Compound	System	Functional	Remark	Result
w-GaN:B with B at 12.5% of cation sites	single-domain, fully relaxed Ga42B6N48 supercell, one special quasi-random structure	HSE06	the same calculation in r2SCAN+rVV10 missed its lab check; functionals disagree widely	d33 piezoelectric coefficient 1.3 pm/V; piezoelectric strain coefficient d33,f of a laterally clamped film, along c 0.90 pm/V
magnesium- and niobium-codoped wurtzite GaN, with 8.33% and 4.17% of cation sites occupied, respectively	single-domain, fully relaxed Ga42Mg4Nb2N48 supercell, one special quasi-random structure	r2SCAN+rVV10	this method missed its lab check	d33 piezoelectric coefficient 3.7 pm/V; d31 piezoelectric coefficient -1.7 pm/V; d15 piezoelectric coefficient -3.3 pm/V; piezoelectric strain coefficient d33,f of a laterally clamped film, along c 2.66 pm/V
Y,Gd-codoped polar orthorhombic (Pca2_1) Hf0.5Zr0.5O2 with Y on 6.25% and Gd on 6.25% of the cation sites and compensating vacancies on 3.12% of the O sites	σ = 0, Hf14Zr14Y2Gd2O62 SQS (one configuration), monodomain, direction 1 = longest axis, direction 3 = +P defined from the fluorite structure	r2SCAN	not checked against measurements	d33 piezoelectric coefficient -0.7 pm/V; d31 piezoelectric coefficient 0.6 pm/V; d32 piezoelectric coefficient -3.0 pm/V; d15 piezoelectric coefficient 2.1 pm/V; d24 piezoelectric coefficient 9.3 pm/V; piezoelectric strain coefficient d33,f of a laterally clamped film, along c -1.60 pm/V
HfO2:Be (Pca2₁, 6.25% cation-site substitution, 3.12% of O sites vacant for charge balance)	σ = 0, Hf30Be2O62 SQS (one configuration), monodomain, direction 1 = longest axis, direction 3 = +P defined from the fluorite structure	r2SCAN	not checked against measurements	d33 piezoelectric coefficient -1.2 pm/V; d31 piezoelectric coefficient -4.1 pm/V; d32 piezoelectric coefficient -1.6 pm/V; d15 piezoelectric coefficient -1.1 pm/V; d24 piezoelectric coefficient 8.9 pm/V; piezoelectric strain coefficient d33,f of a laterally clamped film, along c -2.83 pm/V
wurtzite GaN with Gd on 16.7% of the cation sites	stress-free, one quasi-random Ga40Gd8N48 cell, single domain	r2SCAN	the same calculation in r2SCAN+rVV10 missed its lab check	d33 piezoelectric coefficient 6.2 pm/V; d31 piezoelectric coefficient -2.9 pm/V; d15 piezoelectric coefficient -4.4 pm/V; piezoelectric strain coefficient d33,f of a laterally clamped film, along c 3.97 pm/V
magnesium- and molybdenum-codoped wurtzite AlN, with 6.25% and 2.08% of cation sites occupied, respectively	single-domain, fully relaxed Al44Mg3MoN48 supercell, one special quasi-random structure	HSE06	the same calculation in r2SCAN+rVV10 missed its lab check	d33 piezoelectric coefficient 6.6 pm/V; d31 piezoelectric coefficient -2.6 pm/V; d15 piezoelectric coefficient -2.6 pm/V; piezoelectric strain coefficient d33,f of a laterally clamped film, along c 4.92 pm/V
Ce-doped wurtzite Zn0.67Mg0.33O with Ce on 4.17% of cation sites and charge-compensating vacancies on 4.17% of cation sites	single-domain, fully relaxed Zn28Mg16Ce2O48 supercell, one special quasi-random structure	PBEsol	the same calculation in r2SCAN+rVV10 missed its lab check	d33 piezoelectric coefficient 21.4 pm/V; d31 piezoelectric coefficient -8.7 pm/V; d15 piezoelectric coefficient -9.6 pm/V; piezoelectric strain coefficient d33,f of a laterally clamped film, along c 9.91 pm/V
o-Hf0.25Zr0.75O2 (Pca2₁, polar) with 4.69% of O sites vacant and uncompensated	σ = 0, Zr24Hf8O61 SQS (one configuration), monodomain, direction 1 = longest axis, direction 3 = +P defined from the fluorite structure	r2SCAN	not checked against measurements	d33 piezoelectric coefficient -4.3 pm/V; d31 piezoelectric coefficient -2.3 pm/V; d32 piezoelectric coefficient -2.3 pm/V; d15 piezoelectric coefficient -2.9 pm/V; d24 piezoelectric coefficient 7.9 pm/V; piezoelectric strain coefficient d33,f of a laterally clamped film, along c -5.80 pm/V
Gd- and F-doped o-HfO2 (Pca2₁), Gd on 6.25% of cation sites and F on 3.12% of anion sites	σ = 0, Hf30Gd2O62F2 SQS (one configuration), monodomain, direction 1 = longest axis, direction 3 = +P defined from the fluorite structure	LDA	not checked against measurements	d33 piezoelectric coefficient -2.5 pm/V; d31 piezoelectric coefficient -1.5 pm/V; d32 piezoelectric coefficient -1.7 pm/V; d15 piezoelectric coefficient -1.5 pm/V; d24 piezoelectric coefficient 8.1 pm/V; piezoelectric strain coefficient d33,f of a laterally clamped film, along c -3.60 pm/V
polar orthorhombic (Pca21) HfO2 with Si on 3.12% of the cation sites	stress-free, one quasi-random Hf31SiO64 cell, single domain, axis 1 the long one and 3 along the polarization as counted from fluorite	PBEsol	not checked against measurements	d33 piezoelectric coefficient -2.0 pm/V; d31 piezoelectric coefficient -4.6 pm/V; d32 piezoelectric coefficient -1.7 pm/V; d15 piezoelectric coefficient -5.3 pm/V; d24 piezoelectric coefficient 9.6 pm/V; piezoelectric strain coefficient d33,f of a laterally clamped film, along c -3.80 pm/V
Gd,Ge-codoped polar orthorhombic (Pca2_1) HfO2 with Gd on 12.5% and Ge on 6.25% of the cation sites and compensating vacancies on 3.12% of the O sites	σ = 0, Hf26Gd4Ge2O62 SQS (one configuration), monodomain, direction 1 = longest axis, direction 3 = +P defined from the fluorite structure	r2SCAN	not checked against measurements	d33 piezoelectric coefficient -1.1 pm/V; d31 piezoelectric coefficient -0.3 pm/V; d32 piezoelectric coefficient -1.4 pm/V; d15 piezoelectric coefficient 3.0 pm/V; d24 piezoelectric coefficient 15.2 pm/V; piezoelectric strain coefficient d33,f of a laterally clamped film, along c -1.74 pm/V
polar orthorhombic (Pca21) ZrO2 with Sc on 3.12% of the cation sites and V on 3.12% of the cation sites	stress-free, one quasi-random Zr30ScVO64 cell, single domain, axis 1 the long one and 3 along the polarization as counted from fluorite	PBEsol	not checked against measurements	d33 piezoelectric coefficient -2.1 pm/V; d31 piezoelectric coefficient -5.0 pm/V; d32 piezoelectric coefficient -3.3 pm/V; d15 piezoelectric coefficient -5.2 pm/V; d24 piezoelectric coefficient 10.3 pm/V; piezoelectric strain coefficient d33,f of a laterally clamped film, along c -4.59 pm/V
wurtzite GaN with Zn on 4.17% of the cation sites and Sn on 4.17% of the cation sites	stress-free, one quasi-random Ga44Zn2Sn2N48 cell, single domain	LDA	the same calculation in r2SCAN+rVV10 missed its lab check	d33 piezoelectric coefficient 3.0 pm/V; d31 piezoelectric coefficient -1.6 pm/V; d15 piezoelectric coefficient -3.6 pm/V; piezoelectric strain coefficient d33,f of a laterally clamped film, along c 2.17 pm/V
w-GaN:Sb with Sb at 33.3% of cation sites	single-domain, fully relaxed Ga32Sb16N48 supercell, one special quasi-random structure	r2SCAN	the same calculation in r2SCAN+rVV10 missed its lab check; functionals disagree widely	d33 piezoelectric coefficient -4.8 pm/V; piezoelectric strain coefficient d33,f of a laterally clamped film, along c -5.57 pm/V
strontium- and germanium-codoped wurtzite GaN, with 12.5% and 12.5% of cation sites occupied, respectively	single-domain, fully relaxed Ga36Sr6Ge6N48 supercell, one special quasi-random structure	HSE06	the same calculation in r2SCAN+rVV10 missed its lab check	d33 piezoelectric coefficient 3.1 pm/V; d31 piezoelectric coefficient -1.5 pm/V; d15 piezoelectric coefficient -3.9 pm/V; piezoelectric strain coefficient d33,f of a laterally clamped film, along c 2.17 pm/V
Al,Ti-codoped polar orthorhombic (Pca2_1) ZrO2 with Al on 12.5% and Ti on 6.25% of the cation sites and compensating vacancies on 3.12% of the O sites	σ = 0, Zr26Al4Ti2O62 SQS (one configuration), monodomain, direction 1 = longest axis, direction 3 = +P defined from the fluorite structure	r2SCAN+rVV10	not checked against measurements; uncertain, as one strain is very soft	d33 piezoelectric coefficient -4.6 pm/V; d31 piezoelectric coefficient -3.9 pm/V; d32 piezoelectric coefficient -1.3 pm/V; d15 piezoelectric coefficient -5.9 pm/V; d24 piezoelectric coefficient 5.1 pm/V
HfO2:B (Pca2₁, 12.5% cation-site substitution, 3.12% of O sites vacant for charge balance)	σ = 0, Hf28B4O62 SQS (one configuration), monodomain, direction 1 = longest axis, direction 3 = +P defined from the fluorite structure	LDA	not checked against measurements	d33 piezoelectric coefficient -1.4 pm/V; d31 piezoelectric coefficient -2.0 pm/V; d32 piezoelectric coefficient -1.1 pm/V; d15 piezoelectric coefficient -2.3 pm/V; d24 piezoelectric coefficient 5.3 pm/V; piezoelectric strain coefficient d33,f of a laterally clamped film, along c -2.39 pm/V
wurtzite AlN with Sr on 25% of the cation sites and Zr on 25% of the cation sites	stress-free, one quasi-random Al24Sr12Zr12N48 cell, single domain	r2SCAN	the same calculation in r2SCAN+rVV10 missed its lab check	d33 piezoelectric coefficient 25.7 pm/V; d31 piezoelectric coefficient -9.1 pm/V; d15 piezoelectric coefficient -5.2 pm/V; piezoelectric strain coefficient d33,f of a laterally clamped film, along c 13.41 pm/V
wurtzite Al0.75Sc0.25N with Ti on 8.33% of the cation sites and C on 8.33% of the anion sites	stress-free, one quasi-random Al32Sc12Ti4C4N44 cell, single domain	LDA	the same calculation in r2SCAN+rVV10 missed its lab check	d33 piezoelectric coefficient 29.2 pm/V; d31 piezoelectric coefficient -10.2 pm/V; d15 piezoelectric coefficient -2.1 pm/V; piezoelectric strain coefficient d33,f of a laterally clamped film, along c 14.87 pm/V
wurtzite BeO	stress-free, single domain	HSE06	not checked against measurements	d33 piezoelectric coefficient 0.6 pm/V; d31 piezoelectric coefficient -0.4 pm/V; d15 piezoelectric coefficient -0.3 pm/V; piezoelectric strain coefficient d33,f of a laterally clamped film, along c 0.51 pm/V
wurtzite-phase GaN	stress-free, single domain	LDA	not checked against measurements	d33 piezoelectric coefficient 2.7 pm/V; d31 piezoelectric coefficient -1.5 pm/V; d15 piezoelectric coefficient -3.4 pm/V; piezoelectric strain coefficient d33,f of a laterally clamped film, along c 1.98 pm/V
ZrO2:Bi (Pca2₁, 6.25% cation-site substitution, 1.56% of O sites vacant for charge balance)	σ = 0, Zr30Bi2O63 SQS (one configuration), monodomain, direction 1 = longest axis, direction 3 = +P defined from the fluorite structure	r2SCAN+rVV10	not checked against measurements	d33 piezoelectric coefficient -2.2 pm/V; d31 piezoelectric coefficient -3.2 pm/V; d32 piezoelectric coefficient -3.5 pm/V; d15 piezoelectric coefficient -3.9 pm/V; d24 piezoelectric coefficient 8.2 pm/V; piezoelectric strain coefficient d33,f of a laterally clamped film, along c -4.34 pm/V
w-GaN:Yb with Yb at 25% of cation sites	single-domain, fully relaxed Ga36Yb12N48 supercell, one special quasi-random structure	PBEsol	the same calculation in r2SCAN+rVV10 missed its lab check	d33 piezoelectric coefficient 10.9 pm/V; d31 piezoelectric coefficient -4.6 pm/V; d15 piezoelectric coefficient -4.2 pm/V; piezoelectric strain coefficient d33,f of a laterally clamped film, along c 6.50 pm/V
zinc- and hafnium-codoped wurtzite AlN, with 16.7% and 16.7% of cation sites occupied, respectively	single-domain, fully relaxed Al32Zn8Hf8N48 supercell, one special quasi-random structure	r2SCAN	the same calculation in r2SCAN+rVV10 missed its lab check	d33 piezoelectric coefficient 11.7 pm/V; d31 piezoelectric coefficient -4.4 pm/V; d15 piezoelectric coefficient -2.9 pm/V; piezoelectric strain coefficient d33,f of a laterally clamped film, along c 7.64 pm/V
wurtzite GaN with 12.5% Be on the cation sublattice compensated by V_N on 4.17% of N sites	single-domain, fully relaxed Ga42Be6N46 supercell, one special quasi-random structure	r2SCAN+rVV10	this method missed its lab check	d33 piezoelectric coefficient 2.7 pm/V; d31 piezoelectric coefficient -1.5 pm/V; d15 piezoelectric coefficient -3.2 pm/V; piezoelectric strain coefficient d33,f of a laterally clamped film, along c 1.99 pm/V
w-ZnO:Ca with Ca at 4.17% of cation sites	single-domain, fully relaxed Zn46Ca2O48 supercell, one special quasi-random structure	LDA	the same calculation in r2SCAN+rVV10 missed its lab check	d33 piezoelectric coefficient 13.6 pm/V; d31 piezoelectric coefficient -6.7 pm/V; d15 piezoelectric coefficient -14.2 pm/V; piezoelectric strain coefficient d33,f of a laterally clamped film, along c 6.16 pm/V
Y,Si-codoped polar orthorhombic (Pca2_1) ZrO2 with Y on 6.25% and Si on 3.12% of the cation sites and compensating vacancies on 1.56% of the O sites	σ = 0, Zr29Y2SiO63 SQS (one configuration), monodomain, direction 1 = longest axis, direction 3 = +P defined from the fluorite structure	HSE06	not checked against measurements; functionals disagree widely	d33 piezoelectric coefficient -0.3 pm/V; piezoelectric strain coefficient d33,f of a laterally clamped film, along c -1.38 pm/V
w-BeO:Mg with Mg at 41.7% of cation sites	single-domain, fully relaxed Be28Mg20O48 supercell, one special quasi-random structure	r2SCAN+rVV10	not checked against measurements; uncertain, as one strain is very soft	d33 piezoelectric coefficient 16.7 pm/V; d31 piezoelectric coefficient -7.0 pm/V; d15 piezoelectric coefficient -2.1 pm/V
Ge-doped wurtzite GaN with Ge on 18.8% of cation sites and charge-compensating vacancies on 6.25% of cation sites	single-domain, fully relaxed Ga36Ge9N48 supercell, one special quasi-random structure	PBEsol	the same calculation in r2SCAN+rVV10 missed its lab check	d33 piezoelectric coefficient 3.0 pm/V; d31 piezoelectric coefficient -1.6 pm/V; d15 piezoelectric coefficient -3.5 pm/V; piezoelectric strain coefficient d33,f of a laterally clamped film, along c 2.25 pm/V
wurtzite AlN with In on 16.7% of the cation sites and Y on 16.7% of the cation sites	stress-free, one quasi-random Al32In8Y8N48 cell, single domain	LDA	the same calculation in r2SCAN+rVV10 missed its lab check	d33 piezoelectric coefficient 10.6 pm/V; d31 piezoelectric coefficient -4.7 pm/V; d15 piezoelectric coefficient -5.8 pm/V; piezoelectric strain coefficient d33,f of a laterally clamped film, along c 6.50 pm/V
Te-substituted Pca2₁ ZrO2, 6.25% of cation sites	σ = 0, Zr30Te2O64 SQS (one configuration), monodomain, direction 1 = longest axis, direction 3 = +P defined from the fluorite structure	r2SCAN+rVV10	not checked against measurements	d33 piezoelectric coefficient -1.5 pm/V; d31 piezoelectric coefficient -3.0 pm/V; d32 piezoelectric coefficient -2.4 pm/V; d15 piezoelectric coefficient -2.9 pm/V; d24 piezoelectric coefficient 8.4 pm/V; piezoelectric strain coefficient d33,f of a laterally clamped film, along c -3.27 pm/V
zinc- and zirconium-codoped wurtzite AlN, with 16.7% and 16.7% of cation sites occupied, respectively	single-domain, fully relaxed Al32Zn8Zr8N48 supercell, one special quasi-random structure	r2SCAN+rVV10	this method missed its lab check	d33 piezoelectric coefficient 12.3 pm/V; d31 piezoelectric coefficient -4.8 pm/V; d15 piezoelectric coefficient -3.5 pm/V; piezoelectric strain coefficient d33,f of a laterally clamped film, along c 7.85 pm/V